α-quartz SiO2(0001) surface with 9.7 F atoms/nm², etch step (*O)SiF3 + ClF3(g) → *OClF2 + SiF4(g) (ClF3 breaking the last Si-O back bond; once the site has reacted with 1 HF), simulation cell of 1.44 nm² by HSE06-D3(BJ)//r2SCAN+rVV10 (remark: one edge is a state of the slab's back; the saddle covers only a later part of the step) => computed gap between the highest occupied and lowest unoccupied levels of the thin slab at the TS, including surface states 4.96 eV